First-principles data

Be2STe (I-42d, no. 122) | PBEsol | average volume per atom: 17.7 Å³/atom